Q: What does r2SCAN meta-GGA give for IrO4Rb4 (space group C2/m)?
A: The energy above hull is 0.0 meV/atom, the cohesive energy is 3.73 eV/atom, the density is 5.15 g/cm³ and the formation energy with spin-orbit coupling is -1.347 eV/atom.

Q: What does r²SCAN + SOC give for C14H10N4S2 (space group P2_1/c)?
A: The valence spin splitting is 0.00 meV, the valence spin splitting coefficient α is 0.00 eV Å, the conduction spin splitting is 0.00 meV and the conduction spin splitting coefficient α is 0.00 eV Å.

Task: estimate the r2SCAN meta-GGA result for BaCoN (space group Pnma).
Answer: mean Bader charge (Ba) 1.32 e, mean Bader charge (Co) 0.21 e and mean Bader charge (N) -1.53 e

Task: estimate the r²SCAN+rVV10 result for C4H10Cl2CuN2O4 (space group C2/c).
Answer: electrons per atom (filled shells, C 2p) 2.3, band centre from the valence band top (filled shells, C 2p) -5.97 eV, electrons per atom (filled shells, O 2p) 4.9, band centre from the valence band top (filled shells, O 2p) -4.13 eV, electrons per atom (filled shells, Cl 3p) 5.6 and band centre from the valence band top (filled shells, Cl 3p) -1.66 eV

Task: estimate the r2SCAN meta-GGA result for NiPd3Se6Tl2 (space group P-3m1).
Answer: hole mass (in the ab plane) 0.42 m_e and hole mass (along c) 0.18 m_e

Task: estimate the r²SCAN+U+rVV10 result for Br6FeRbY (space group C2).
Answer: volume 35.2 Å³ per atom

Q: What does r2SCAN meta-GGA give for Au2BaZn6 (space group P4/mmm)?
A: The colour CIELAB (L*) is 89, the colour CIELAB (a*) is 1, the colour CIELAB (b*) is -5 and the colour CIELAB (C*) is 5.

Task: estimate the r2SCAN meta-GGA result for C2CaCo2 (space group I4/mmm).
Answer: mean Bader basin volume (Ca) 12.5 Å³, mean Bader basin volume (Co) 9.5 Å³ and mean Bader basin volume (C) 12.5 Å³

Task: estimate the r2SCAN meta-GGA result for tin-119 Mössbauer spectra of calcium stannate (space group P2_1/c).
Answer: isomer shift against CaSnO3 or SnO2 (Sn) 0.21 mm/s, quadrupole splitting (Sn) 1.10 mm/s, field gradient Vzz (Sn) -12.7 ×10²¹ V/m² and field gradient's asymmetry (Sn) 0.49

Q: What does r²SCAN shifted to the HSE06 gap + SOC give for AtHNa (space group P-1)?
A: The refractive index at 589 nm (perpendicular to the bc plane) is 1.92, the refractive index at 589 nm (at 10° from b) is 1.92 and the refractive index at 589 nm (at 8° from c) is 1.97.

Task: estimate the r2SCAN meta-GGA result for Hf4CTe5 (space group C2/m).
Answer: energy of formation -0.88 eV per atom

Task: estimate the r2SCAN meta-GGA result for Ir3La2MnP4 (space group P-4m2).
Answer: elastic constant (C11) 254 GPa, elastic constant (C12) 104 GPa, elastic constant (C13) 106 GPa, elastic constant (C33) 240 GPa, elastic constant (C44) 84.4 GPa and elastic constant (C66) 56.4 GPa

Task: estimate the r2SCAN meta-GGA result for B5Fe12Si (space group Immm).
Answer: field gradient Vzz (Si) 2.73 ×10²¹ V/m² and field gradient's asymmetry (Si) 0.38

Q: What does r²SCAN+rVV10 give for C4H8B8N2 (space group C2/c)?
A: The calculated band gap is 4.75 eV.

Q: What does r2SCAN meta-GGA give for H5LaPu (space group Cc)?
A: The mean electron mass is 3.20 electron masses.

Q: What does r²SCAN+U give for CeO10U4 (space group R-3m)?
A: The energy of formation is -3.71 eV per atom.